{"formula": "decomposition of Mo(CH₃NCH₂)* to Mo* + CH₃NCH₂* on Si-terminated Mo₃Si(110) pre-dosed with 17.7 Si per nm²", "case": "1.35 nm² cell", "xc": "rev-vdW-DF2", "remark": "this method missed its lab check on clean surfaces' barriers; the surface itself rearranges; the barrier may be too high, as the path starts above the reactants' lowest state; the search may have missed a lower arrangement of the layer; only an estimate, as no saddle converged", "activation barrier relative to the adsorbed reactant [eV]": 1.60}
{"formula": "the reaction Si(CH3)3(OC(CH3)(CHC(CH3)(O)))* → acac* + Si(CH3)3* on Ni(111)", "case": "acac: acetylacetonate", "xc": "optB88-vdW//rev-vdW-DF2", "remark": "the same calculation in rev-vdW-DF2 missed its lab check", "activation barrier relative to the adsorbed reactant [eV]": 1.17, "transition-state level on the energy profile, with the gas-phase reactant as zero [eV]": -0.83}
{"formula": "Zn(C₂H₅)(acac)(ads) → Zn(acac)(ads) + C₂H₅(ads) over Co(0001)", "case": "acac: acetylacetonate", "xc": "optB88-vdW//rev-vdW-DF2", "remark": "the same calculation in rev-vdW-DF2 missed its lab check; a bond is so stretched that an adsorbate may be little more than its pieces", "activation barrier relative to the adsorbed reactant [eV]": 0.17}
{"formula": "the reaction SiClI3* → SiClI2* + I* on Si-terminated Mo5Si3(110)", "xc": "RPBE//rev-vdW-DF2", "activation barrier relative to the adsorbed reactant [eV]": 1.12, "transition-state level on the energy profile, with the gas-phase reactant as zero [eV]": 0.48}
{"formula": "SiH₃N(CH₃)₂* → SiH₂N(CH₃)₂* + H* on Ni-precovered Ni/Si-terminated NiSi(111) (7.8 Ni/nm²)", "case": "1.16 nm² cell", "xc": "optB88-vdW//rev-vdW-DF2", "remark": "the same calculation in rev-vdW-DF2 missed its lab check on clean surfaces' barriers; an adsorbed state may be short-lived; it may split as it lands", "activation barrier relative to the adsorbed reactant [eV]": 0.03}
{"formula": "CHCHCHCHCHCH(a) → CHCHCHCHCCH(a) + H(a) on the W(110) facet", "xc": "optB88-vdW//rev-vdW-DF2", "remark": "the same calculation in rev-vdW-DF2 missed its lab check", "activation barrier relative to the adsorbed reactant [eV]": 0.17}
{"formula": "CH₂OH* → CHOH* + H* on Si-terminated ZrSi₂(021) (c < a < b)", "xc": "r2SCAN+rVV10//rev-vdW-DF2", "remark": "the same calculation in rev-vdW-DF2 missed its lab check", "activation barrier relative to the adsorbed reactant [eV]": 1.30}
{"formula": "OCFO(a) → CO₂(a) + F(a) on the Cu(111) facet", "xc": "rev-vdW-DF2", "remark": "this method missed its lab check", "activation barrier relative to the adsorbed reactant [eV]": 0.54}
{"formula": "reaction Hf(CH3O)(MeCp)2(CH3)(NH)* → Hf(CH3O)(MeCp)2(NH)* + CH3* on Hf/N-terminated HfN(100)", "xc": "optB88-vdW//rev-vdW-DF2", "remark": "the same calculation in rev-vdW-DF2 missed its lab check", "activation barrier relative to the adsorbed reactant [eV]": 0.40}
{"formula": "reaction Al(iPr-amd)Cl2* → AlCl2* + iPr-amd* on Al/Cu-terminated θ-CuAl2(101)", "case": "iPr-amd: N,N'-diisopropylacetamidinate", "xc": "optB88-vdW//rev-vdW-DF2", "remark": "the same calculation in rev-vdW-DF2 missed its lab check", "activation barrier relative to the adsorbed reactant [eV]": 1.04, "transition-state level on the energy profile, with the gas-phase reactant as zero [eV]": -0.20}
{"formula": "RuF₂* → RuF* + F* on Al/Ru-terminated RuAl(110)", "xc": "RPBE//rev-vdW-DF2", "activation barrier relative to the adsorbed reactant [eV]": 0.59}
{"formula": "Ir(CH₂CHCH₂)₃(ads) → Ir(CH₂CHCH₂)₂(CH₂CCH₂)(ads) + H(ads) on Ir(211) at an O precoverage of 7.7 nm⁻²", "case": "1.82 nm² cell", "xc": "rev-vdW-DF2", "remark": "this method missed its lab check on clean surfaces' barriers", "activation barrier relative to the adsorbed reactant [eV]": 1.18, "transition-state level on the energy profile, with the gas-phase reactant as zero [eV]": -0.97}
{"formula": "dissociation of adsorbed CH₂NH₂ into CH₂NH* and H* on Al-terminated NiAl(100)", "xc": "r2SCAN+rVV10//rev-vdW-DF2", "remark": "the same calculation in rev-vdW-DF2 missed its lab check", "activation barrier relative to the adsorbed reactant [eV]": 1.05}
{"formula": "decomposition of surface-bound Al(CH₃)₂Cl to surface-bound Al(CH₃)Cl and CH₃ on aluminum-terminated Ni₂Al₃(101̄1)", "xc": "optB88-vdW//rev-vdW-DF2", "remark": "the same calculation in rev-vdW-DF2 missed its lab check", "activation barrier relative to the adsorbed reactant [eV]": 0.23, "transition-state level on the energy profile, with the gas-phase reactant as zero [eV]": -1.53}
{"formula": "rearrangement of adsorbed Ta(CH₃O)₄(NH₂) to adsorbed Ta(CH₃OH)(CH₃O)₃(NH) on the N-terminated (101̄1) surface of ε-TaN", "xc": "rev-vdW-DF2", "remark": "this method missed its lab check; a bond is so stretched that an adsorbate may be little more than its pieces", "activation barrier relative to the adsorbed reactant [eV]": 1.29}
{"formula": "H₂O* → OH* + H* step on Mo(110) with a PhCH3 precoverage of 1.1 nm⁻²", "case": "1.75 nm² cell", "xc": "rev-vdW-DF2", "remark": "this method missed its lab check on clean surfaces' barriers", "activation barrier relative to the adsorbed reactant [eV]": 0.39, "reverse activation barrier from the separately adsorbed products [eV]": 1.83}
{"formula": "reaction NiCl₂* → NiCl* + Cl* on Ni-terminated δ-Ni₂Si(100) (axes b < a < c) precovered with 3.8 N(CH₃)₂ per nm²", "case": "1.05 nm² cell", "xc": "r2SCAN+rVV10//rev-vdW-DF2", "remark": "the same calculation in rev-vdW-DF2 missed its lab check on clean surfaces' barriers; the surface itself rearranges; the layer rearranges into a higher form than its reference, and a lower one may exist", "activation barrier relative to the adsorbed reactant [eV]": 0.12, "transition-state level on the energy profile, with the gas-phase reactant as zero [eV]": -2.99, "change in transition-state energy from the clean surface, with both energies relative to the gas [eV]": 0.48}
{"formula": "reaction SiH4* → SiH3* + H* on Si-terminated MnP-type RhSi(011) (axes b < a < c) precovered with 4.4 CH2CHCH2 per nm²", "case": "1.58 nm² cell", "xc": "RPBE//rev-vdW-DF2", "remark": "the saddle has no imaginary mode on a rigid slab; the saddle is mainly another motion than the bond's breaking", "activation barrier relative to the adsorbed reactant [eV]": 1.49, "reverse activation barrier from the separately adsorbed products [eV]": 1.49, "transition-state level on the energy profile, with the gas-phase reactant as zero [eV]": 1.57}
{"formula": "elementary step Si₃H₈* → SiH₃SiH₂SiH₂* + H* on RuSi(110) (CsCl structure, Ru/Si termination) precovered with 12.3 O nm⁻²", "case": "0.97 nm² cell", "xc": "r2SCAN+rVV10//rev-vdW-DF2", "remark": "the same calculation in rev-vdW-DF2 missed its lab check on clean surfaces' barriers; the surface itself rearranges; the layer rearranges into a lower form than its reference; an adsorbed state may be short-lived; it may split as it lands; the layer has a lower arrangement that the search missed; counts from the reactant's rearranged layer; the search may have missed a lower arrangement of the layer; may include a further rebuilding of the surface", "activation barrier relative to the adsorbed reactant [eV]": 0.71}
{"formula": "reaction CH₃OH* → CH₂OH* + H* on Ru(0001) precovered with 1.3 COD per nm²", "case": "1.59 nm² cell, cod: 1,5-cyclooctadiene", "xc": "r2SCAN+rVV10//rev-vdW-DF2", "remark": "the same calculation in rev-vdW-DF2 missed its lab check on clean surfaces' barriers", "activation barrier relative to the adsorbed reactant [eV]": 0.79, "reverse activation barrier from the separately adsorbed products [eV]": 1.15}
{"formula": "reaction Ta(CH₃)₃Cl₂* → Ta(CH₃)₃Cl* + Cl* on Al-terminated Al₃Ta(110) precovered with 7.2 CH₃ per nm²", "case": "1.4 nm² cell", "xc": "r2SCAN+rVV10//rev-vdW-DF2", "remark": "the same calculation in rev-vdW-DF2 missed its lab check on clean surfaces' barriers; the layer has a lower arrangement that the search missed; only an estimate, as no saddle converged", "activation barrier relative to the adsorbed reactant [eV]": 1.60, "transition-state level on the energy profile, with the gas-phase reactant as zero [eV]": 1.14}
{"formula": "I loss from adsorbed CH₃CH₂I to give C₂H₅* and I* on Rh(111) after preadsorption of 1.9 C5H5 per nm²", "case": "1.57 nm² cell", "xc": "r2SCAN+rVV10//rev-vdW-DF2", "remark": "the same calculation in rev-vdW-DF2 missed its lab check on clean surfaces' barriers; the slab's lower magnetic state isn't used", "activation barrier relative to the adsorbed reactant [eV]": 0.38, "reverse activation barrier from the separately adsorbed products [eV]": 1.87}
{"formula": "SiH₂Cl₂* → SiHCl₂* + H* over Si-terminated CoSi₂(111) in the presence of 3.4 acetylacetonate (acac) per nm²", "case": "1.49 nm² cell, acac: acetylacetonate", "xc": "optB88-vdW//rev-vdW-DF2", "remark": "the same calculation in rev-vdW-DF2 missed its lab check on clean surfaces' barriers; the surface itself rearranges; the layer rearranges into a lower form than its reference; an adsorbed state may be short-lived; the layer has a lower arrangement that the search missed; counts from the reactant's rearranged layer; the top may be too high, as its layer is in a higher form than the reactant's", "activation barrier relative to the adsorbed reactant [eV]": 0.64}
{"formula": "hydrogen transfer to the surface (Nb(CH₃)₃Cl₂* → Nb(CH₂)(CH₃)₂Cl₂* + H*) on Si-terminated NbSi₂(101̄2) with an initial Si adatom density of 13.7 nm⁻²", "case": "1.53 nm² cell", "xc": "RPBE//rev-vdW-DF2", "remark": "an adsorbed state may be short-lived; a ligand has nearly left the adsorbed molecule; the layer has a lower arrangement that the search missed; the reactant is unbound in this method, so this means little", "activation barrier relative to the adsorbed reactant [eV]": 1.08}
{"formula": "the reaction Al(CH3)3* → Al(CH3)2* + CH3* on Al/Sc-terminated Al3Sc(111) precovered with 2.5 Me-amd per nm²", "case": "2.03 nm² cell, Me-amd: N,N'-dimethylacetamidinate", "xc": "r2SCAN+rVV10//rev-vdW-DF2", "remark": "the same calculation in rev-vdW-DF2 missed its lab check on clean surfaces' barriers; the layer rearranges into a higher form than its reference, and a lower one may exist; the barrier may be too high, as the path starts above the reactants' lowest state; the surface itself rearranges", "activation barrier relative to the adsorbed reactant [eV]": 0.79}
{"formula": "SiH₃N(CH₃)₂* → SiH₂N(CH₃)₂* + H* on the Si-terminated tetragonal WSi₂(112) surface with 4.8 CH₃/nm² preadsorbed", "case": "1.24 nm² cell", "xc": "RPBE//rev-vdW-DF2", "remark": "the surface itself rearranges; the reactant is unbound in this method, so this means little", "activation barrier relative to the adsorbed reactant [eV]": 2.29}
{"formula": "CH₃C(CH₂)OH(a) → CH₃C(CH₂)O(a) + H(a) on the Pt(111) facet", "xc": "optB88-vdW//rev-vdW-DF2", "remark": "the same calculation in rev-vdW-DF2 missed its lab check", "activation barrier relative to the adsorbed reactant [eV]": 0.69, "transition-state level on the energy profile, with the gas-phase reactant as zero [eV]": -0.82}
{"formula": "AlI₃* → AlI₂* + I* on Al-precovered Al/Rh-terminated RhAl(110) (15.8 Al/nm²)", "case": "1.01 nm² cell", "xc": "optB88-vdW//rev-vdW-DF2", "remark": "the same calculation in rev-vdW-DF2 missed its lab check on clean surfaces' barriers; the surface itself rearranges", "activation barrier relative to the adsorbed reactant [eV]": 0.15, "transition-state level on the energy profile, with the gas-phase reactant as zero [eV]": -2.40}
{"formula": "reaction SiH3CH3* → CH3* + SiH3* on Si-terminated PtSi(011) (axes b < a < c) precovered with 15.8 Si per nm²", "case": "1.58 nm² cell", "xc": "rev-vdW-DF2", "remark": "this method missed its lab check on clean surfaces' barriers; the search may have missed a lower arrangement of the layer", "activation barrier relative to the adsorbed reactant [eV]": 1.80, "transition-state level on the energy profile, with the gas-phase reactant as zero [eV]": 1.46}
{"formula": "elementary step Al(CH₃CH(CH₂)CH₃)3Cl(ads) → Al(CH₃CH(CH₂)CH₃)2Cl(ads) + CH₃CH(CH₂)CH₃(ads) on ZrAl₃(110) (D0₂₃ structure, Al termination)", "xc": "optB88-vdW//rev-vdW-DF2", "remark": "the same calculation in rev-vdW-DF2 missed its lab check; the barrier may be too low, as DFT didn't follow the whole path", "activation barrier relative to the adsorbed reactant [eV]": 0.46}
{"formula": "reaction HI* → H* + I* on Al-terminated γ-TiAl(110) precovered with 7.3 I per nm²", "case": "1.37 nm² cell", "xc": "r2SCAN+rVV10//rev-vdW-DF2", "remark": "the same calculation in rev-vdW-DF2 missed its lab check on clean surfaces' barriers; the surface itself rearranges; the layer rearranges into a lower form than its reference; the layer has a lower arrangement that the search missed; counts from the reactant's rearranged layer; the search may have missed a lower arrangement of the layer; may include a further rebuilding of the surface; the slab's lower magnetic state isn't used", "activation barrier relative to the adsorbed reactant [eV]": 0.49}
{"formula": "the reaction SiH2I2* → SiH2I* + I* on Si-terminated C54-TiSi2(111) precovered with 15.4 F per nm²", "case": "1.36 nm² cell", "xc": "rev-vdW-DF2", "remark": "this method missed its lab check on clean surfaces' barriers; the surface itself rearranges; the layer rearranges into a lower form than its reference; the layer has a lower arrangement that the search missed; counts from the reactant's rearranged layer; the top may be too high, as its layer is in a higher form than the reactant's; may include a further rebuilding of the surface", "activation barrier relative to the adsorbed reactant [eV]": 2.41}